First-principles data

formula; space group; case; theory; remark; result
fluorinated (-111) face of monoclinic-phase HfO2 carrying 18.3 fluorine atoms per square nanometer; -; N atom (bonded to 2 N, and to Hf of the surface) of intact adsorbed benzotriazole, coverage 0.76 per nm²; r²SCAN ΔSCF on r²SCAN+rVV10 geometries; "its lab check passed, but had no case like this; the surface is metastable, as it has a lower form; a bond of the surface opens"; N 1s binding energy (referenced to the vacuum level of the adsorbate-free surface, calibrated to one measured line) 407.99 eV
AlI3 adsorbed on Al/Cu-terminated θ-CuAl2 (101) slab; -; -; detailed balance with unit sticking on RPBE//rev-vdW-DF2; the same calculation in rev-vdW-DF2 missed its lab check on binding energies; "log10(k_des/s⁻¹) at 200 °C 7.9; log10(k_des/s⁻¹) at 300 °C 9.4; log10(k_des/s⁻¹) at 400 °C 10.4"
4H-SiC; P63mc; Li at the C position (Li_C), 4H polytype, quasi-cubic (k) C site, charge +1, Li relaxed off the site, like an interstitial beside a vacancy, no free-carrier scattering, averaged over directions; r²SCAN + T-matrix and Boltzmann transport; "this method missed its lab check on dopants that give free carriers; the defect's scattering is probably a little low"; "κ_ph (T = 300 K, n_def = 1 × 10¹⁷ cm⁻³) 426 W/m·K; k_L (300 K, defect conc. 1e18 cm⁻³) 405 W/m·K; phonon thermal conductivity at 300 K and a defect density of 1 × 10¹⁹ cm⁻³ 301 W/m·K; 300 K lattice thermal conductivity at a defect density of 1E20 cm-3 141 W/m·K"
Ge(110) with adsorbed H covering the rest of the surface; -; band of the symmetric B-H stretch of BH2 bonded to two Ge (one mode per cell) at the reacting site after the step B2H6(g) → BH3* + BH3(g) (at two bonded surface atoms (bare Ge and bare Ge)), 1.4 nm² cell; PBEsol; "not checked against measurements; the product may have lower forms"; surface-normal component of the infrared intensity per cell 12 km/mol
bare InP(110); -; band of the symmetric Mo-O stretch of O bonded to In and Mo (one mode per cell) at the reacting site after the step MoO2Cl2 → MoO2Cl* + Cl*, 1.5 nm² cell; rev-vdW-DF2; "not checked against measurements; the product may have lower forms"; surface-normal component of the infrared intensity per cell 0.1 km/mol
RuCl3 adsorbed on Ru/Si-terminated CsCl-type RuSi(110) precovered with 14.4 Si per nm²; -; 0.97 nm² cell; r²SCAN+rVV10//rev-vdW-DF2; "the same calculation in rev-vdW-DF2 missed its lab check on clean surfaces; the surface itself rearranges; the layer rearranges into a higher form than its reference, and a lower one may exist; an adsorbed state may be short-lived"; "energy of adsorption (negative = exothermic) -5.16 eV; change in adsorption energy relative to the clean surface (positive = weaker binding) -0.93 eV"
TS‡ of the gas-phase silylation Si2H6 + Nb(N(CH3)2)5 → SiH3N(CH3)2 + Nb(N(CH3)2)4(SiH3); -; singlet path; ωB97X-D3(BJ); -; "Si···N separation in the nascent bond 1.95 angstrom; Mayer bond order between the bond-forming Si and N atoms 0.57"
alpha-Al2O3; R-3c; pair made of Y at the Al position and C at the O position (Y_Al–C_O), charge +3, C1 symmetry, atom: the defect's C, with 2 O, 2 Al and 1 Y as neighbours; r2SCAN; -; "largest wavenumber from the one-atom partial Hessian (rest of the lattice frozen) 962 1/cm; ν̃_E (intermediate-stiffness axis, all other atoms fixed) 790 1/cm; Einstein wavenumber along the softest principal axis (all other atoms fixed) 530 1/cm"
Ge–H hydrolysis of GeH3-H (aqueous, H3PO4-assisted); -; 3 further explicit waters, etchant at 1 mol/L, direct path with no adduct; LC-ωPBE-D3(BJ)/SMD//B3LYP-D4; "this method missed its lab check; the change with temperature is unreliable; ωB97M-V's barriers for Ge and SiGe are far above those from measured etch rates"; "common logarithm of the transition-state theory (TST) rate per bond per second in 1 molar etchant at 80 °C -12.4; common logarithm of the transition-state theory (TST) rate per bond per second in 1 molar etchant at 160 °C -9.0"
rutile SnO2; P42/mnm; C on O's site, charge -1, C2v symmetry, local vibrational mode: the only one, mainly a stretch of Sn-C; r2SCAN; -; "fraction of the mode's kinetic energy localized on the defect's C atom 0.90; fractional contribution to the mode kinetic energy from a Sn neighbour 2.06 Å away from the C of the defect 0.02; angle between the c axis and the displacement of the defect C atom 89 deg"
4.9 nm⁻² single-silanol α-cristobalite SiO2(101) modified by 4.9 nm⁻² HF; -; recoil ejection of F from the surface, kick along the outward normal to the F atom, which has no covalent bonds to the surface and lies 1.97 Å below the highest atom, 1.63 nm² cell at 0 K, one trajectory after a recoil of 3.608 eV, the departing fragment being the kicked atoms with any ligands that hung on them, less any that have broken away; r²SCAN molecular dynamics; may be off, as the trajectory didn't conserve energy well; "maximum backward pull on the departing fragment 4.99 eV/Å; elevation gain of the outgoing fragment where the pull-back force peaks 0.50 angstrom"
rock salt AlN with Ga on 12.5% of the cation sites and Lu on 12.5% of the cation sites; -; stress-free, one quasi-random Al36Ga6Lu6N48 cell; r²SCAN+rVV10; -; "mean q_B(Al) 2.53 e; mean q_B(Lu) 1.95 e; mean q_B(Ga) 1.73 e; mean q_B(N) -2.36 e"
TiO2:B,H (rutile, 1 B_Ti + 1 H_i in 16 f.u.); -; lowest arrangement found, stress-free, space group P1, the ideal rutile cell's axes a ≤ b; PBEsol; "not checked against measurements; the rutile cell can't hold a distortion that may lower it; undoped rutile TiO2 comes out much too soft; includes local shifts around the defects"; "mean polar off-centring of titanium along the a axis 0.003 angstrom; polar displacement parallel to b averaged over titanium sites 0.037 angstrom; avg. Ti polar shift ∥ c 0.031 angstrom"
amorphous Ga-Zn oxide (Ga:Zn = 1:1); -; "Ga atom (bonded to 4 O; 3.97 Å from the defect) at interstitial H (charge +1; as a hydroxyl; nearest metals Ga at 2.4 Å, Zn at 2.6 Å, Zn at 2.6 Å, Ga at 2.6 Å and Zn at 2.7 Å)"; r2SCAN; "not checked against measurements; a learned potential made the glass; without the cell's charged background, about 0.2 eV higher per unit of positive charge; with the core hole its sign may differ"; "initial-state Ga 1s core-level binding energy shift relative to the Ga average in the defect-free film 0.43 eV; initial-state Ga 1s core-level binding energy shift relative to the same atom in the defect-free structure 0.04 eV"
clean θ-TaN(0001) slab terminated in Ta; -; ordered monolayer of the carboxylic acid C19H38O2 (R-COOH → RCOO* + ½ H2, R = octadecyl), 5.38 molecules per nm², 2 per cell; rev-vdW-DF2; "this kind of calculation missed its lab check; such tilts were far too large; a carboxylate has bent over, and binds through its carbon too"; tail tilt ⟨θ⟩ from the surface normal 28 deg
the gas-phase protolysis MoO2F2 + (CH3)2NNH2 → MoO2(CH3N(CH3)NH)F + HF; -; -; CCSD(T)//ωB97X-D3(BJ); "the same calculation in ωB97M-V missed its lab check on activation energies; the saddle lies below the separated products; its basis overbinds saddles with such heavy atoms, so the barrier is probably too low"; enthalpy of the singlet transition state relative to the separated reactants at 298 K -14.5 kJ mol⁻¹